Computed values

## Ga<sub>2</sub>N<sub>3</sub>Ti<sub>5</sub> in #166, Sn substituting for Ti (Sn<sub>Ti</sub>) (site 3 of 3), Sn doping level: 5%
r2SCAN meta-GGA results
lattice parameter a: 2.999 Å
unit-cell edge length c: 47.82 Å
mean dopant–neighbour distance over the 3 closest atoms: 2.561 Å
change in cell volume per atom: 1.732 %